Calculated properties

Task: estimate the ωB97M-V/SMD//B3LYP-D4 result for the first transition state in the aqueous cleavage of the Si-O bond of Si(OH)3-OSi(OH)3 (a cluster model of SiO2) by OH⁻ with N(CH3)4⁺ (3 further explicit waters, etchant at 1 mol/L, its parts already together, associative path; at this point: Si-O forms and 2 H transfers).
Answer: Wiberg bond index of the Si–O bond to the leaving group 0.67, q_IAO(central Si) 1.87 e, IAO-derived partial atomic charge on the O being displaced -1.02 e and Wiberg index for the partially formed Si-O bond 0.41

Task: estimate the ωB97M-V/SMD//B3LYP-D4 result for the transition state in the aqueous cleavage of the Si-O bond of Si(CH3)3-OSiH3 (a cluster model of a low-k organosilicate) by water (helped by F⁻) (3 further explicit waters, etchant at 1 mol/L, direct path with no adduct; at this point: Si-O forms, Si-O breaks and H transfer).
Answer: Wiberg bond index of the Si–O bond to the leaving group 0.22, q_IAO(central Si) 1.52 e, IAO-derived partial atomic charge on the O being displaced -1.02 e and Wiberg index for the partially formed Si-O bond 0.52

Q: What does ωB97M-V/SMD//B3LYP-D4 give for the intermediate in the aqueous cleavage of the Si-O bond of Si(OH)3-OSiH3 (a cluster model of SiO2) by acid hydrolysis with H3O⁺ (3 further explicit waters, etchant at 1 mol/L, associative path; at this point: adduct)?
A: The Wiberg bond index of the Si–O bond to the leaving group is 0.42, the q_IAO(central Si) is 1.89 e and the IAO-derived partial atomic charge on the O being displaced is -0.85 e.

Task: estimate the ωB97M-V/SMD//B3LYP-D4 result for the second intermediate in the aqueous cleavage of the Si-O bond of SiF3-OB(OH)2 (a cluster model of borosilicate glass) by acid hydrolysis with H3O⁺ (3 further explicit waters, etchant at 1 mol/L, associative path; at this point: adduct).
Answer: Wiberg bond index of the Si–O bond to the leaving group 0.59, q_IAO(central Si) 1.98 e and IAO-derived partial atomic charge on the O being displaced -0.86 e

Task: estimate the ωB97M-V/SMD//B3LYP-D4 result for the first transition state in the aqueous cleavage of the Si-O bond of Si(OSi(OH)3)2F-OSi(OH)3 (a cluster model of SiO2) by water (helped by H3PO4) (3 further explicit waters, etchant at 1 mol/L, associative path; at this point: Si-O forms).
Answer: Wiberg bond index of the Si–O bond to the leaving group 0.71, q_IAO(central Si) 1.98 e, IAO-derived partial atomic charge on the O being displaced -1.02 e and Wiberg index for the partially formed Si-O bond 0.24

Q: What does ωB97M-V/SMD//B3LYP-D4 give for the transition state in the aqueous cleavage of the Si-O bond of Si(OSiH3)2(CH3)-OSiH3 (a cluster model of a low-k organosilicate) by HCl (3 further explicit waters, etchant at 1 mol/L, its parts already together, direct path with no adduct; at this point: Si-Cl forms, Si-O breaks and 2 H transfers)?
A: The Wiberg bond index of the Si–O bond to the leaving group is 0.22, the q_IAO(central Si) is 1.65 e, the IAO-derived partial atomic charge on the O being displaced is -0.86 e and the Wiberg index for the partially formed Si-Cl bond is 0.62.

Task: estimate the ωB97M-V/SMD//B3LYP-D4 result for the second intermediate in the aqueous cleavage of the Si-O bond of SiF3-OSi(CH3)3 (a cluster model of a silylated oxide or low-k film) by F⁻ (3 further explicit waters, etchant at 1 mol/L, associative path; at this point: adduct).
Answer: Wiberg bond index of the Si–O bond to the leaving group 0.58, q_IAO(central Si) 1.97 e and IAO-derived partial atomic charge on the O being displaced -1.00 e

Task: estimate the ωB97M-V/SMD//B3LYP-D4 result for the second intermediate in the aqueous cleavage of the Si-O bond of Si(OSiH3)2F-OSiH3 (a cluster model of SiO2) by water (helped by H2SO4) (3 further explicit waters, etchant at 1 mol/L, its parts already together, associative path; at this point: adduct).
Answer: Wiberg bond index of the Si–O bond to the leaving group 0.35, q_IAO(central Si) 1.93 e and IAO-derived partial atomic charge on the O being displaced -0.84 e

Q: What does ωB97M-V/SMD//B3LYP-D4 give for the second transition state in the aqueous cleavage of the Si-O bond of Si(OH)2-O in the ring Si(OH)2O(SiH2O)2 (a cluster model of strained SiO2) by HF2⁻ (3 further explicit waters, etchant at 1 mol/L, associative path; at this point: Si-O breaks and H transfer)?
A: The Wiberg bond index of the Si–O bond to the leaving group is 0.39, the q_IAO(central Si) is 1.92 e and the IAO-derived partial atomic charge on the O being displaced is -0.92 e.

Task: estimate the ωB97M-V/SMD//B3LYP-D4 result for the second transition state in the aqueous cleavage of the Si-O bond of SiF3-OSi(OH)2F (a cluster model of SiO2) by F⁻ (3 further explicit waters, etchant at 1 mol/L, associative path; at this point: Si-O forms).
Answer: Wiberg bond index of the Si–O bond to the leaving group 0.65, q_IAO(central Si) 2.04 e, IAO-derived partial atomic charge on the O being displaced -1.03 e and Wiberg index for the partially formed Si-O bond 0.06

Q: What does ωB97M-V/SMD//B3LYP-D4 give for the first transition state in the aqueous cleavage of the Si-O bond of Si(CH3)3-OSi(OH)3 (a cluster model of a silylated oxide or low-k film) by HF2⁻ (3 further explicit waters, etchant at 1 mol/L, associative path; at this point: Si-F forms and 2 H transfers)?
A: The Wiberg bond index of the Si–O bond to the leaving group is 0.51, the q_IAO(central Si) is 1.54 e, the IAO-derived partial atomic charge on the O being displaced is -1.03 e and the Wiberg index for the partially formed Si-F bond is 0.23.

Task: estimate the ωB97M-V/SMD//B3LYP-D4 result for the second transition state in the aqueous cleavage of the Si-O bond of Si(OSiH3)(CH3)2-OSiH3 (a cluster model of a low-k organosilicate) by HF (3 further explicit waters, etchant at 1 mol/L, associative path; at this point: Si-O breaks and 2 H transfers).
Answer: Wiberg bond index of the Si–O bond to the leaving group 0.39, q_IAO(central Si) 1.69 e and IAO-derived partial atomic charge on the O being displaced -1.00 e